Simulation summary

* Tl₄Cu₆O₅ (P31c): r²SCAN+U density 8.28 g/cm³, energy above competing phases 44 meV/atom
* SbAs9Cl26 (P1): rev-vdW-DF2 density 2.80 g/cm³, energy above competing phases 31 meV/atom
* KLu₂CuO₄ (P-3m1): r²SCAN density 7.23 g/cm³, energy above competing phases 28 meV/atom, cohesive energy 5.89 eV/atom
* Be₂PN₃ (Pnma): r²SCAN density 3.17 g/cm³, energy above competing phases 24 meV/atom, cohesive energy 5.37 eV/atom
* PbCd₂TiO₆ (R3): r²SCAN density 7.42 g/cm³, energy above competing phases 33 meV/atom, cohesive energy 4.47 eV/atom
* Li₂MgGe₂Te₂Se₂ (R-3m): r²SCAN+rVV10 density 4.85 g/cm³, cohesive energy 3.30 eV/atom
* Sc₃ZnB₄ (Pmmm): r²SCAN density 4.17 g/cm³, energy above competing phases 32 meV/atom, cohesive energy 5.54 eV/atom, states at Fermi level 0.41 per eV per atom
* Sm₃Bi₄ (P4/nmm): r²SCAN+rVV10 density 9.56 g/cm³, energy above competing phases 62 meV/atom, states at Fermi level 0.46 per eV per atom
* YbIr4Ge2P10 (C2/m): r²SCAN density 8.53 g/cm³, cohesive energy 4.99 eV/atom
* BiNOF₆ (Pa-3): r²SCAN+rVV10 density 4.67 g/cm³, energy above competing phases -39 meV/atom, cohesive energy 3.31 eV/atom
* InTi₃N₂ (P6₃/mmc): r²SCAN density 6.25 g/cm³, energy above competing phases 19 meV/atom, cohesive energy 5.78 eV/atom, states at Fermi level 0.54 per eV per atom
* NdThSbS (R3m): r²SCAN density 7.88 g/cm³, energy above competing phases 62 meV/atom, states at Fermi level 0.32 per eV per atom